Crystal, Symmetry, Method, Remark, Result, measured
Y₄Ga₂O, I4/mmm, OFR2, doubtful: it includes the strain energy of another functional's geometry, formation energy -1.27 eV/atom, -
Ti₂Pt₂SnSi, R3m, r2SCAN, -, volume 18.3 Å³/atom, -
orthorhombic CuGeO₃, -, r2SCAN+rVV10, not the ground state, density 5.251 g/cm³; mean distance to the nearest neighbour 1.789 Å, density = 5.1 g/cm³ (300 K)
NbWMo, P3m1, rev-vdW-DF2, -, density of states within about 0.2 eV of the Fermi level 0.504 states/eV per atom; mean Fermi velocity 7.616 10⁵ m/s, -